Calculated properties

r2SCAN+rVV10 gives Cl_i in ordered AlSb0.5As0.5 [P-4m2] (ordered alloy) a distance from the Cl atom to its nearest neighbour, Al (charge +1) of 2.26 Å.

HSE06 hybrid DFT gives Cl_i in ordered Ga0.5Al0.5Sb [P-4m2] (ordered alloy) a distance from the Cl atom to its nearest neighbour, Al (charge +1) of 2.23 Å and a distance from the Cl atom to its nearest neighbour, Al (charge -1) of 2.40 Å.